With r2SCAN, we obtain for trigonal Co$_4$NiCu (P3m1) a lowest ω$_{opt}$(Γ) (< 0 if imaginary) of 64.79 cm⁻¹.
Calculations on monoclinic VPt$_2$SSe$_5$ (Cm) with rVV10 yield a lowest ω$_{opt}$(Γ) (< 0 if imaginary) of 52.77 cm⁻¹.
With PBEsol, we obtain for tetragonal ScZr$_2$Zn$_5$ (I4/mmm) a lowest ω$_{opt}$(Γ) (< 0 if imaginary) of 89.08 cm⁻¹.
Calculations on FrNbF6 (R-3) with PBEsol yield a lowest ω$_{opt}$(Γ) (< 0 if imaginary) of 31.13 cm⁻¹.
Calculations on trigonal PdNi$_2$ (P-3m1) with MEAM (force field) yield a lowest ω$_{opt}$(Γ) (< 0 if imaginary) of 58.62 cm⁻¹.
Calculations on CdZn3Se2Te2 (Cm) with Stillinger-Weber (force field) yield a lowest ω$_{opt}$(Γ) (< 0 if imaginary) of 71.08 cm⁻¹.
Calculations on Mo2SSeTe2 (C2/m) with PET-MAD-S 1.6+D3(BJ) (machine-learned potential) yield a lowest ω$_{opt}$(Γ) (< 0 if imaginary) of 19.57 cm⁻¹.
Calculations on rhombohedral Mo$_2$CoNiSi$_2$ (R3m) with PET-OMat-S (machine-learned potential) yield a lowest ω$_{opt}$(Γ) (< 0 if imaginary) of 89.53 cm⁻¹.
Calculations on trigonal ZrP$_2$O$_6$F$_2$ (P-3m1) with rVV10 yield a lowest ω$_{opt}$(Γ) (< 0 if imaginary) of 23.65 cm⁻¹.
With PET-OMat-S (machine-learned potential), we obtain for trigonal CsPbBiCl$_6$ (P312) a lowest ω$_{opt}$(Γ) (< 0 if imaginary) of 15.08 cm⁻¹.
With PBEsol, we obtain for Rh2NiIn3 (P-3m1) a lowest ω$_{opt}$(Γ) (< 0 if imaginary) of 22.26 cm⁻¹.
With PBEsol, we obtain for tetragonal Sr$_4$PbSe$_5$ (I4/m) a lowest ω$_{opt}$(Γ) (< 0 if imaginary) of 45.52 cm⁻¹.
Calculations on orthorhombic ordered Cd$_{0.6}$Zn$_{0.4}$Se$_{0.2}$Te$_{0.8}$ (Imm2) with Stillinger-Weber (force field) yield a lowest ω$_{opt}$(Γ) (< 0 if imaginary) of 41.57 cm⁻¹.
Calculations on tetragonal Fe$_2$MnGeN (I4/mcm) with MACE-MPA-0 (machine-learned potential) (remark: not the ground state) yield a lowest ω$_{opt}$(Γ) (< 0 if imaginary) of 66.69 cm⁻¹.
Calculations on tetragonal V$_7$Ru (I4/mmm) with PBEsol yield a lowest ω$_{opt}$(Γ) (< 0 if imaginary) of 161.2 cm⁻¹.
Calculations on NaRhSe2 (R-3m) with PBEsol yield a lowest ω$_{opt}$(Γ) (< 0 if imaginary) of 113.2 cm⁻¹.
With r2SCAN, we obtain for rhombohedral CrTi$_2$ZrN$_4$ (R3m) a lowest ω$_{opt}$(Γ) (< 0 if imaginary) of 141.2 cm⁻¹.
Calculations on monoclinic Pd$_8$CuIn$_2$ (C2/m) with PBEsol yield a lowest ω$_{opt}$(Γ) (< 0 if imaginary) of 77.79 cm⁻¹.
Calculations on trigonal ordered Ga$_{0.25}$Al$_{0.75}$As$_{0.5}$Sb$_{0.5}$ (P3m1) with PET-OMAD-S (machine-learned potential) yield a lowest ω$_{opt}$(Γ) (< 0 if imaginary) of 40.65 cm⁻¹.
With PBEsol, we obtain for trigonal RhCo$_2$Ni (P3m1) a lowest ω$_{opt}$(Γ) (< 0 if imaginary) of 105.1 cm⁻¹.
With PBEsol, we obtain for In2GaPSb2 (P3m1) a lowest ω$_{opt}$(Γ) (< 0 if imaginary) of 33.62 cm⁻¹.
With EAM (force field), we obtain for Ti2PdNi2 (P4/mbm) a lowest ω$_{opt}$(Γ) (< 0 if imaginary) of -25.86 cm⁻¹.
With PBEsol, we obtain for tetragonal Fe$_3$Pt$_2$Ni (P4/mmm) a lowest ω$_{opt}$(Γ) (< 0 if imaginary) of 69.33 cm⁻¹.
With PET-MAD-S 1.6 (machine-learned potential), we obtain for La2AsSe (P4/mmm) a lowest ω$_{opt}$(Γ) (< 0 if imaginary) of 67.17 cm⁻¹.